Computed values

Al:Hf₀.₅Zr₀.₅O₂, tetragonal P42/nmc, 6.25% cation-site substitution with 1.56% compensating and 1.56% additional uncompensated O-site vacancies, unstressed, disorder represented by a single Hf₁₅Zr₁₅Al₂O₆₂ quasirandom cell | r2SCAN+rVV10 (remark: not checked against measurements; the cell is held, and may deform if free) | mean optical dielectric constant 5.00
amorphous SiO2 with 4.1 OH per nm², MoO2Cl2 adsorbed on a full inhibitor layer of butylphosphonic acid (bound by BuPO3H2 + OH* → PC4H10O3* + H2O; 3.4 per nm²), less one molecule per cell,, 1.45 nm² cell | r2SCAN+rVV10 (remark: not checked against measurements; one patch of a glass that a learned potential made; the slab has a lower form) | molecular adsorption energy (negative if bound) -1.24 eV
amorphous In-Zn oxide (In:Zn = 5:1), Zn atom (bonded to 4 O; 3.07 Å from the defect) at interstitial H (charge -1; as H on metal; nearest metals Zn at 1.6 Å, In at 1.9 Å, In at 2.9 Å, Zn at 3.1 Å and In at 3.5 Å) | r²SCAN (remark: not checked against measurements; a learned potential made the glass; usually not the lowest form at this charge; without the cell's charged background, about 0.2 eV higher per unit of positive charge; with the core hole its sign may differ) | Zn 1s BE shift (initial state only) vs. mean Zn BE of the defect-free film 0.05 eV | initial-state ΔBE(Zn 1s) vs. the same atom without the defect 0.18 eV
an isolated pair of neutral B and Au atoms, lowest electronic state found, head-on collision, by centre-of-mass energy | scalar-relativistic Hartree-Fock (remark: not checked against measurements) | apsis of the collision at 1000 eV 0.4271 Å | apsis of the collision at 3000 eV 0.2795 Å